{"formula": "diffusion of the pair of substitutional Mn and a vacancy on Al sites along the Σ3 (111)[1-10] symmetric tilt grain boundary in CsCl-type RhAl", "xc": "RPBE", "remark": "not checked against measurements", "ΔEm ([1-10]) [eV]": 2.23, "ΔEm ([11-2]) [eV]": 2.23, "lowest-direction migration energy relative to bulk [eV]": -0.25, "migration barrier in the easiest direction minus the bulk's, plus the segregation energy [eV]": -1.00}
{"formula": "cleavage of AlH₂(CH₃)* into AlH(CH₃)* and H* on Al/Cu-terminated η2-CuAl(001) (setting with b shortest and a longest)", "xc": "optB88-vdW//rev-vdW-DF2", "remark": "the same calculation in rev-vdW-DF2 missed its lab check", "activation energy from the adsorbed reactant [eV]": 0.66, "TS energy vs. gas-phase reactant [eV]": -1.57}
{"formula": "hydroxylated m-HfO₂(-111) with 2.3 terminal and 2.3 bridging OH groups per nm²", "case": "reaction O-H* + Ni(iPr-amd)2 → O-Ni(iPr-amd)* + HiPr-amd (first ligand exchange; iPr-amd = N,N'-diisopropylacetamidinato), 1.31 nm² cell", "xc": "ωB97M-V//r2SCAN+rVV10", "remark": "not checked against measurements; crowded by its periodic images", "adsorption energy prior to reaction, negative for binding [eV]": -2.28}
{"formula": "cubic diamond (carbon)", "case": "Hᵢ–Si_C complex, net spin 1 μB at charge 0 and 0 μB at charge -1, in a metastable form at charge 0", "xc": "DD-r2SCAN", "remark": "the pair isn't bound at some charges; such barriers missed their lab check, and real ones can be far lower", "Marcus electron-capture barrier, q = 0 [eV]": 1.85}
{"formula": "the gas-phase protolysis Mo(CH2CHCH2)4 + HI → Mo(CH2CHCH2)3I + CH3CHCH2", "xc": "PW6B95-D3(BJ)//ωB97X-D3(BJ)", "remark": "the same calculation in ωB97M-V missed its lab check on activation energies", "enthalpy change at 298 K from the separated reactants to the singlet activated complex of step 2 of 2 [kJ/mol]": 32.9}
{"formula": "Al(CH₃)₂Cl(ads) → Al(CH₃)Cl(ads) + CH₃(ads) on Al₃Ti(110) (Al termination, Br precoverage 8.6 nm⁻²)", "case": "1.4 nm² cell", "xc": "harmonic transition-state theory on optB88-vdW//rev-vdW-DF2", "remark": "the same calculation in rev-vdW-DF2 missed its lab check on clean surfaces' barriers; the surface itself rearranges; the layer rearranges into a lower form than its reference; the layer has a lower arrangement that the search missed; counts from the reactant's rearranged layer; the top may be too high, as its layer is in a higher form than the reactant's; may include a further rebuilding of the surface; a lower path, on which other bonds change too, may exist; only an estimate, as no saddle converged; may be too fast, as any rise to the separated fragments isn't counted", "log10 of the rate constant of the forward reaction in s⁻¹ at 200 °C": -39.3, "log10 of the rate constant of the forward reaction in s⁻¹ at 300 °C": -30.4, "log10 of the rate constant of the forward reaction in s⁻¹ at 400 °C": -24.3}
{"formula": "In-Ga-Zn oxide (amorphous, 3:2:1 metal atomic ratio)", "case": "Ga atom (bonded to 4 O; 2.57 Å from the defect) at interstitial H (charge -1; as a hydroxyl; nearest metals Ga at 2.6 Å, Ga at 2.6 Å, In at 2.6 Å, Ga at 2.6 Å and In at 2.7 Å)", "xc": "r2SCAN", "remark": "not checked against measurements; a learned potential made the glass; it may ionize in a larger cell; metals trap two of the electrons, and in HSE06 such forms are almost never as stable as charge +1; without the cell's charged background, about 0.2 eV higher per unit of positive charge; with the core hole its sign may differ", "Ga 1s binding energy shift in the initial-state approximation, relative to the Ga mean in the pristine film [eV]": 0.08, "initial-state Ga 1s core-level shift (CLS) from the same atom's binding energy in the pristine structure [eV]": 0.32}
{"formula": "gaseous CH2ClBr", "case": "name: bromochloromethane", "xc": "binary-encounter-Bethe (BEB) theory on G0W0 levels//ωB97X-D3(BJ)", "remark": "this method missed its lab check", "maximum total ionisation cross section by electron impact [Å²]": 10.4}
{"formula": "amorphous In-Ga-Zn oxide (In:Ga:Zn = 2:3:1)", "case": "O atom (bonded to 1 In and 2 Ga; 3.76 Å from the defect) at an O vacancy holding one H (charge +1; as H on metal; the missing O was bonded to 1 In, 2 Ga and 1 Zn; nearest metals Ga at 1.8 Å, Zn at 2.2 Å, In at 2.4 Å, Ga at 3.1 Å and Zn at 3.5 Å)", "xc": "LAK on r2SCAN geometries", "remark": "such values missed their lab check; a learned potential made the glass; includes a lasting rearrangement of the glass", "¹⁷O NMR quadrupolar coupling parameter C_Q [MHz]": 3.14}
{"formula": "amorphous SiO₂ surface model (OH coverage = 4.1 nm⁻²)", "case": "band of the Si-O stretch of OH bonded to Mo and Si (mixed with the Si-O stretch of OH bonded to Si; one mode per cell) at the reacting site before the step O-H* + O-MoOCl3* → (O)2MoOCl2* + HCl (earlier: MoOCl4 binds at O-H and loses Cl as HCl), 1.5 nm² cell", "xc": "rev-vdW-DF2", "remark": "one small patch, and a learned potential made the glass", "average length of the bonds undergoing the stretching vibration [Å]": 1.659}
{"formula": "tantalum hemicarbide", "sg": "P-3m1, No. 164", "case": "Feᵢ center", "xc": "RPBE on r2SCAN geometries", "remark": "not checked against measurements", "heat of solution of Fe from bulk iron [eV]": 4.19}
{"formula": "amorphous Ga-Zn-O with Ga:Zn = 1:1", "case": "Ga atom (bonded to 4 O and 1 H; to 4 O without the defect; 1.86 Å from the defect) at an O vacancy with one H 2.4 Å away (charge -1; as H on metal; the missing O was bonded to 1 Ga and 2 Zn; the metals nearest to the vacant site are Ga at 1.4 Å, Zn at 1.6 Å, Zn at 1.7 Å, Ga at 3.3 Å and Ga at 3.4 Å)", "xc": "r2SCAN", "remark": "not checked against measurements; a learned potential made the glass; metals trap two of the electrons; without the cell's charged background, about 0.2 eV higher per unit of positive charge; with the core hole its sign may differ", "Ga 1s binding energy shift in the initial-state approximation, relative to the Ga mean in the pristine film [eV]": -0.39, "initial-state Ga 1s core-level shift (CLS) from the same atom's binding energy in the pristine structure [eV]": -0.45}